First-principles data

crystal & system & functional & remark & result \\
\hline
6-atom palladium nucleus on the clean ZrN(100) surface & most stable cluster geometry obtained, surface reaction not included & RPBE & the same calculation in r2SCAN+rVV10 missed its lab check; the program warned about an electronic state & cluster binding energy per atom vs. separated adatoms on the surface (positive = bound) 0.44 eV; energy cost of splitting off one atom as an isolated adatom 0.33 eV; E$_{b}$/n relative to isolated gas-phase atoms (positive = bound) 2.80 eV; splitting energy into 4-atom + 2-atom adsorbed clusters 0.53 eV; splitting energy into 3-atom + 3-atom adsorbed clusters 0.75 eV \\
Pd_n cluster (n = 3) adsorbed on a 1T-phase SnS$_{2}$ monolayer & most stable cluster geometry obtained, surface reaction not included & DFT-PBEsol & the same calculation in r2SCAN+rVV10 missed its lab check; rests on an intact structure that is metastable against reacting with the surface; a cluster changed between flat and heaped in this method & cluster binding energy per atom vs. separated adatoms on the surface (positive = bound) -0.29 eV; energy cost of splitting off one atom as an isolated adatom -0.23 eV; formation energy per atom with respect to bulk metal 0.86 eV; E$_{b}$/n relative to isolated gas-phase atoms (positive = bound) 3.59 eV \\
Nb_4/CH$_{3}$–Si(111) (one CH$_{3}$ on each top-layer Si atom) & most stable cluster geometry obtained, surface reaction not included & rev-vdW-DF2 & the same calculation in r2SCAN+rVV10 missed its lab check; an atom lies within the surface; includes the cost of raising sunken adatoms to the surface; rests on an intact structure that is metastable against reacting with the surface & cluster binding energy per atom vs. separated adatoms on the surface (positive = bound) 0.77 eV; energy cost of splitting off one atom as an isolated adatom 2.36 eV \\
Pd_n cluster (n = 3) adsorbed on a 1T-phase PtSe$_{2}$ monolayer & most stable cluster geometry obtained, surface reaction not included & rev-vdW-DF2 & the same calculation in r2SCAN+rVV10 missed its lab check; a much lower form may have been missed; rests on an intact structure that is metastable against reacting with the surface; the heaped form may be barely stable, or a saddle & cluster binding energy per atom vs. separated adatoms on the surface (positive = bound) 0.21 eV; energy cost of splitting off one atom as an isolated adatom 0.46 eV; formation energy per atom with respect to bulk metal 1.35 eV; E$_{b}$/n relative to isolated gas-phase atoms (positive = bound) 2.67 eV \\
a 6-atom Nb cluster on bare TiC(100) & lowest form found, unreacted with the surface & r2SCAN+rVV10 & this method missed its lab check & cluster binding energy per atom vs. separated adatoms on the surface (positive = bound) 1.11 eV; energy cost of splitting off one atom as an isolated adatom 1.80 eV; formation energy per atom with respect to bulk metal 1.11 eV; E$_{b}$/n relative to isolated gas-phase atoms (positive = bound) 5.65 eV; splitting energy into 4-atom + 2-atom adsorbed clusters 1.84 eV \\
cluster of 6 Bi atoms on the clean rutile TiO$_{2}$(110) surface & most stable cluster geometry obtained, surface reaction not included & HSE06+D3(BJ)//r2SCAN+rVV10 & the same calculation in r2SCAN+rVV10 missed its lab check; the program warned about an electronic state; depends on the slab's thickness & cluster binding energy per atom vs. separated adatoms on the surface (positive = bound) 1.21 eV; E$_{b}$/n relative to isolated gas-phase atoms (positive = bound) 2.38 eV; splitting energy into 4-atom + 2-atom adsorbed clusters 0.63 eV \\
Ir(111)-supported Ni2 cluster & most stable cluster geometry obtained, surface reaction not included & RPBE & the same calculation in r2SCAN+rVV10 missed its lab check & cluster binding energy per atom vs. separated adatoms on the surface (positive = bound) 0.06 eV; energy cost of splitting off one atom as an isolated adatom 0.13 eV; formation energy per atom with respect to bulk metal 0.56 eV; E$_{b}$/n relative to isolated gas-phase atoms (positive = bound) 3.58 eV \\
cluster of 6 platinum atoms on the tungsten (110) surface with half a monolayer of oxygen ordered (2×1) in threefold hollow sites & most stable cluster geometry obtained, surface reaction not included & r2SCAN+rVV10 & this method missed its lab check; a larger cell may hold a lower, longer shape; rests on an intact structure that is metastable against reacting with the surface; the flat form isn't level & cluster binding energy per atom vs. separated adatoms on the surface (positive = bound) -0.40 eV; energy cost of splitting off one atom as an isolated adatom -0.14 eV; formation energy per atom with respect to bulk metal 0.71 eV; E$_{b}$/n relative to isolated gas-phase atoms (positive = bound) 5.40 eV; splitting energy into 4-atom + 2-atom adsorbed clusters -1.24 eV; splitting energy into 3-atom + 3-atom adsorbed clusters -3.46 eV \\
a 4-atom Fe cluster on TiN(111), with a full layer of O in the places of the next N & lowest form found, unreacted with the surface & r2SCAN+rVV10 & this method missed its lab check; an idealized termination & cluster binding energy per atom vs. separated adatoms on the surface (positive = bound) 0.17 eV; formation energy per atom with respect to bulk metal 1.80 eV; E$_{b}$/n relative to isolated gas-phase atoms (positive = bound) 3.08 eV; splitting energy into 2-atom + 2-atom adsorbed clusters 1.46 eV \\
4-atom iron cluster supported on β-Si$_{3}$N$_{4}$(10$\bar{1}$0) bearing 4.5 NH$_{2}$ and 4.5 NH per square nanometre & most stable cluster geometry obtained, surface reaction not included & r2SCAN+rVV10 & this method missed its lab check; may include a change of the surface itself; an atom lies within the surface; rests on an intact structure that is metastable against reacting with the surface & cluster binding energy per atom vs. separated adatoms on the surface (positive = bound) 1.28 eV; energy cost of splitting off one atom as an isolated adatom 2.18 eV \\
a 4-atom Mn cluster on Rh(111) & lowest form found, unreacted with the surface & DFT-PBEsol & the same calculation in r2SCAN+rVV10 missed its lab check & cluster binding energy per atom vs. separated adatoms on the surface (positive = bound) 0.20 eV; energy cost of splitting off one atom as an isolated adatom 0.30 eV; E$_{b}$/n relative to isolated gas-phase atoms (positive = bound) 4.19 eV; splitting energy into 2-atom + 2-atom adsorbed clusters 0.55 eV \\
cluster of 4 Fe atoms on a MoTe$_{2}$ monolayer & most stable cluster geometry obtained, surface reaction not included & HSE06+D3(BJ)//r2SCAN+rVV10 & the same calculation in r2SCAN+rVV10 missed its lab check; an atom lies within the surface; includes the cost of raising sunken adatoms to the surface; rests on an intact structure that is metastable against reacting with the surface; the program warned about an electronic state; the flat form isn't level & cluster binding energy per atom vs. separated adatoms on the surface (positive = bound) -0.83 eV \\
Mn_6/C54-TiSi$_{2}$(001) (bare) & most stable cluster geometry obtained, surface reaction not included & DFT-PBEsol & the same calculation in r2SCAN+rVV10 missed its lab check; rests on an intact structure that is metastable against reacting with the surface; the thin slab distorts; the surface is metastable, as it has a lower form & cluster binding energy per atom vs. separated adatoms on the surface (positive = bound) 0.63 eV; energy cost of splitting off one atom as an isolated adatom 0.79 eV; E$_{b}$/n relative to isolated gas-phase atoms (positive = bound) 3.71 eV; splitting energy into 4-atom + 2-atom adsorbed clusters 0.49 eV; splitting energy into 3-atom + 3-atom adsorbed clusters 0.07 eV \\
a 3-atom Zn cluster on bare β-Mo2N(001) & lowest form found, unreacted with the surface & r2SCAN+rVV10 & this method missed its lab check; the slab's magnetism may be an artefact; a cluster changed between flat and heaped in this method & cluster binding energy per atom vs. separated adatoms on the surface (positive = bound) 0.01 eV; energy cost of splitting off one atom as an isolated adatom 0.42 eV; formation energy per atom with respect to bulk metal -0.12 eV; E$_{b}$/n relative to isolated gas-phase atoms (positive = bound) 1.81 eV \\
Sb_n cluster (n = 2) adsorbed on a 1T-phase HfS$_{2}$ monolayer & most stable cluster geometry obtained, surface reaction not included & rev-vdW-DF2 & the same calculation in r2SCAN+rVV10 missed its lab check & cluster binding energy per atom vs. separated adatoms on the surface (positive = bound) 1.07 eV; energy cost of splitting off one atom as an isolated adatom 2.14 eV; E$_{b}$/n relative to isolated gas-phase atoms (positive = bound) 1.85 eV \\
supported Co2 cluster on the bare (10$\bar{1}$0) facet of ZnO in the wurtzite (B4) structure & most stable cluster geometry obtained, surface reaction not included & HSE06+D3(BJ)//r2SCAN+rVV10 & the same calculation in r2SCAN+rVV10 missed its lab check; rests on an intact structure that is metastable against reacting with the surface & cluster binding energy per atom vs. separated adatoms on the surface (positive = bound) 0.04 eV; energy cost of splitting off one atom as an isolated adatom 0.08 eV; E$_{b}$/n relative to isolated gas-phase atoms (positive = bound) 2.06 eV \\
cluster of 3 rhenium atoms on the molybdenum (110) surface with half a monolayer of oxygen ordered (2×1) in threefold hollow sites & lowest-energy configuration found, surface reaction allowed & DFT-PBEsol & the same calculation in r2SCAN+rVV10 missed its lab check; it reacts with the surface, and a lower structure may well be missing & cluster binding energy per atom vs. separated adatoms on the surface (positive = bound) 1.36 eV; formation energy per atom with respect to bulk metal 1.73 eV; E$_{b}$/n relative to isolated gas-phase atoms (positive = bound) 7.06 eV \\
6-atom iron nucleus on the clean MgO(100) surface & most stable cluster geometry obtained, surface reaction not included & DFT-PBEsol & the same calculation in r2SCAN+rVV10 missed its lab check & cluster binding energy per atom vs. separated adatoms on the surface (positive = bound) 1.92 eV; energy cost of splitting off one atom as an isolated adatom 2.58 eV; formation energy per atom with respect to bulk metal 2.07 eV; E$_{b}$/n relative to isolated gas-phase atoms (positive = bound) 3.59 eV; splitting energy into 3-atom + 3-atom adsorbed clusters 3.97 eV \\
4-atom tin nucleus on the clean RuO$_{2}$(110) surface & most stable cluster geometry obtained, surface reaction not included & RPBE & the same calculation in r2SCAN+rVV10 missed its lab check; the slab's magnetism may be an artefact; a cluster changed between flat and heaped in this method; the heaped form may be barely stable, or a saddle & cluster binding energy per atom vs. separated adatoms on the surface (positive = bound) -0.24 eV; energy cost of splitting off one atom as an isolated adatom -0.18 eV; E$_{b}$/n relative to isolated gas-phase atoms (positive = bound) 3.05 eV \\
5-atom ruthenium cluster adsorbed on the α-cristobalite SiO$_{2}$(101) surface bearing 2.4 trimethylsiloxy and 2.4 OH groups per nm² & most stable cluster geometry obtained, surface reaction not included & rev-vdW-DF2 & the same calculation in r2SCAN+rVV10 missed its lab check; may include a change of the surface itself; an atom lies within the surface; rests on an intact structure that is metastable against reacting with the surface & cluster binding energy per atom vs. separated adatoms on the surface (positive = bound) 2.87 eV; energy cost of splitting off one atom as an isolated adatom 4.09 eV; formation energy per atom with respect to bulk metal 3.22 eV; E$_{b}$/n relative to isolated gas-phase atoms (positive = bound) 3.94 eV; splitting energy into 3-atom + 2-atom adsorbed clusters 5.48 eV \\
Pd 2-mer on clean Ge(100) reconstructed p(2×2) with buckled dimers & lowest-energy configuration found, surface reaction allowed & r2SCAN+rVV10 & this method missed its lab check; an atom lies within the surface; the lowest form lies wholly beneath the top layer; it reacts with the surface, and a lower structure may well be missing & cluster binding energy per atom vs. separated adatoms on the surface (positive = bound) -0.14 eV; E$_{b}$/n relative to isolated gas-phase atoms (positive = bound) 4.34 eV \\
a 5-atom Cu cluster on bare monoclinic WO3(001) & lowest form found, unreacted with the surface & DFT-PBEsol & the same calculation in r2SCAN+rVV10 missed its lab check & cluster binding energy per atom vs. separated adatoms on the surface (positive = bound) -0.47 eV; energy cost of splitting off one atom as an isolated adatom -0.71 eV; formation energy per atom with respect to bulk metal 1.01 eV; E$_{b}$/n relative to isolated gas-phase atoms (positive = bound) 3.07 eV; splitting energy into 3-atom + 2-atom adsorbed clusters -0.18 eV \\
5-atom niobium nucleus on the clean RuAl(110) surface & most stable cluster geometry obtained, surface reaction not included & RPBE & the same calculation in r2SCAN+rVV10 missed its lab check & cluster binding energy per atom vs. separated adatoms on the surface (positive = bound) 0.04 eV; energy cost of splitting off one atom as an isolated adatom 0.23 eV; formation energy per atom with respect to bulk metal 0.47 eV; E$_{b}$/n relative to isolated gas-phase atoms (positive = bound) 5.92 eV; splitting energy into 3-atom + 2-atom adsorbed clusters 0.85 eV \\
a 2-atom Co cluster on bare cubic TaN(100), distorted & lowest form found, unreacted with the surface & r2SCAN+rVV10 & this method missed its lab check; the intact adatom is only metastable; the slab's magnetism may be an artefact; a soft, vacancy-free slab, unlike the real crystal & cluster binding energy per atom vs. separated adatoms on the surface (positive = bound) 0.48 eV; energy cost of splitting off one atom as an isolated adatom 0.96 eV \\